DFT results

* Si vacancy with added 3 H near the interface of HfO2/SiO2 on Si(001), depth 3.0 Å in the Si, upper (001) face against SiO₂, interface 1: DFT-r2SCAN (remark: one site in one model; this method missed its lab check) Si-H bond length (charge state 0) 1.485 Å, harmonic Si-H stretch wavenumber (charge state 0) 2194 cm-1, anharmonic Si-H stretch wavenumber (charge state 0) 2117 cm-1, harmonic Si-D stretch wavenumber (charge state 0) 1579 cm-1, anharmonic Si-D stretch wavenumber (charge state 0) 1539 cm-1